First-principles data

Calculations on SrAg (space group Pnma, no. 62) (r2SCAN-optimized geometry with lattice parameters b < c < a) with LAK + Boltzmann transport with a constant mean free path (remark: not checked against measurements) yield a transverse orbital magnetoresistance Δρ/ρ at Bλ = 100 T nm (averaged over three axes) of 3.1 %, a transverse orbital magnetoresistance Δρ/ρ at Bλ = 1000 T nm (averaged over three axes) of 58 %, a longitudinal orbital magnetoresistance Δρ/ρ at Bℓ = 100 T nm, averaged over three axes of 1.2 % and a longitudinal orbital magnetoresistance Δρ/ρ at Bℓ = 1000 T nm, averaged over three axes of 21 %.
With CCSD(T)//ωB97X-D3(BJ), we obtain for gas-phase OsOCl₂ fragmenting into OsOCl and atomic chlorine (remark: not checked against measurements; some of this molecule's thresholds have a large triples correction; includes a large, rough spin-orbit shift) a dissociation energy at 0 K of 3.67 eV.
Calculations on a shorted ferroelectric capacitor with P4mm KNbO₃(001) meeting the terminal Rh plane of RhAl(001) at both interfaces (single-domain NbO₂-terminated slab, 17 cation layers thick, CsCl-type RhAl constrained to the slab's in-plane lattice, abrupt contacts) with TASK on r²SCAN+rVV10 geometries (remark: the same calculation in HSE06 missed its lab check; the electrode is strained by up to 5.6%; sensitive to the k-mesh; carriers spilled into the film in r2SCAN+rVV10, so barriers and fields reflect a pinned band edge, not the interface) yield a Φn (P pointing away from the interface) of -0.04 eV, an EC − EF at the interface that the polarisation points towards of -0.44 eV, a hole SBH at the interface on the tail side of the polarization vector of 2.48 eV and a hole SBH at the interface on the head side of the polarization vector of 2.88 eV.
With r²SCAN+rVV10 with spin–orbit coupling, we obtain for Si_In in free-standing monolayer InSe (remark: depends on the cell's size; such values missed their lab check) a trap level Et − Ev (0/-) of 2.31 eV, a trap depth Ec − Et (0/-) of -0.27 eV and a (0/-1) charge transition level relative to the vacuum level of -3.93 eV.
With a collision-limit estimate on r²SCAN-D4//PBE0-D3(BJ) with Lindemann falloff, we obtain for the gas-phase reaction cyclo[CH2CH2CH2CH2CH2CH2CHCH] → cyclo[CH2CH2CH2CHCH2CH2CHCH] + H (remark: not checked against measurements) an upper bound on the rate constant as log10(k/s⁻¹), 300 °C, 100 Pa N₂ of -15.8.
Calculations on wurtzite AlN with Nd on 4.17% of the cation sites (stress-free, one quasi-random Al46Nd2N48 cell, single domain) with r²SCAN+rVV10 (remark: not checked against measurements) yield an elastic stiffness constant C11 of 375 GPa, an elastic stiffness constant C12 of 138 GPa, an elastic stiffness constant C13 of 109 GPa, an elastic stiffness constant C33 of 360 GPa and an elastic stiffness constant C44 of 110 GPa.
With r²SCAN+rVV10, we obtain for a free-standing (111) film of 5 cation layers cut from polar orthorhombic (Pca21) ZrO2 (polar axis c, 1×2 cell, with 1 × (O²⁻ added on the positive face and O²⁻ taken off on the negative face) per 92 Å² cell) (remark: not checked against measurements) a surface stress along the 7.17 Å cell edge (tensile positive) of 3.94 N/m, a surface stress component perpendicular to the 7.17 Å axis (positive in tension) of 2.71 N/m and an absolute in-plane shear surface stress parallel to the 7.17 Å cell edge of 0.10 N/m.
With r2SCAN meta-GGA, we obtain for diffusion of arsenic-site nitrogen via arsenic vacancies in GaAs (path: the lowest for long-range travel, charge +1) (remark: a rival form or path lies close; this method missed its lab check) an Em(ΔV/V0 = -1.5%, hydrostatic strain) of 2.733 eV, an Em(ΔV/V0 = +1.5%, hydrostatic strain) of 2.607 eV, a lowest migration barrier over all orientations under -2% biaxial strain in the (001) plane of 2.819 eV, a minimum hopping barrier among orientations at ε = -1% under uniaxial stress σ ∥ [110] of 2.706 eV and a minimum hopping barrier among orientations at ε = +1% under uniaxial stress σ ∥ [110] of 2.637 eV.